{"formula": "Mg3Zn2In", "sg": "#123", "case": "(110) facet, 6.9 Å film", "xc": "HISS", "calculated band gap [eV]": 0.00}
{"formula": "CaMgIn", "sg": "#62", "case": "(001) facet, 4.4 Å film", "xc": "PBEsol", "calculated band gap [eV]": 0.00}
{"formula": "Ag3Cu2", "sg": "#139", "case": "(110) facet, 5.9 Å film", "xc": "PBEsol", "calculated band gap [eV]": 0.00}
{"formula": "Ni8Cu3", "sg": "#12", "case": "(100) facet, 11.3 Å film", "xc": "HSE06", "calculated band gap [eV]": 0.00}
{"formula": "CsRbNiCl5", "sg": "Imm2", "xc": "DD-r2SCANH", "calculated band gap [eV]": 2.30}
{"formula": "ordered In0.8Ga0.2As0.4Sb0.6", "sg": "#119", "case": "(100) facet, 8.9 Å film", "xc": "r2SCAN", "calculated band gap [eV]": 0.67}
{"formula": "Zr2TaSe6", "sg": "#12", "case": "free-standing 2D crystal, 1 layer", "xc": "HSE06+D3(BJ)", "calculated band gap [eV]": 0.00}
{"formula": "CoSn4", "sg": "I41/acd", "case": "(110) surface, 8.7 Å film", "xc": "HSE06", "calculated band gap [eV]": 0.00}
{"formula": "ZrS2", "sg": "#166", "case": "free-standing 2D crystal, 4 layers", "xc": "HISS", "calculated band gap [eV]": 2.22, "lab value": "bulk ZrS2 (P-3m1): band gap 1.82 eV"}
{"formula": "HfNb3C2N2", "sg": "#8", "case": "(010) facet, 4.6 Å film", "xc": "PBEsol+DMFT", "calculated band gap [eV]": 0.00}
{"formula": "CaLaZnIn", "sg": "#216", "case": "(110) facet, 5.3 Å film", "xc": "HISS", "calculated band gap [eV]": 0.00}
{"formula": "NiZnAs", "sg": "#129", "case": "(001) facet, 11.0 Å film", "xc": "HSE06", "calculated band gap [eV]": 0.00}
{"formula": "HfTiSnS6", "sg": "R3", "case": "sheet, 2 layers", "xc": "LDA", "remark": "doubtful: the cells may differ in a second way, such as a distortion that only some of them made, so their differences needn't come from the stated change", "calculated band gap [eV]": 0.42}
{"formula": "HfZr3Ir4Sb4", "sg": "P-42m", "xc": "HSE06", "calculated band gap [eV]": 0.00}
{"formula": "UAsTe", "sg": "#129", "case": "(100) facet, 4.1 Å film", "xc": "LDA", "calculated band gap [eV]": 0.00, "lab value": "bulk UAsTe (UGeTe type, I4/mmm): band gap 0 eV (metallic, no gap)"}
{"formula": "V3BC", "sg": "#63", "xc": "LDA", "calculated band gap [eV]": 0.00}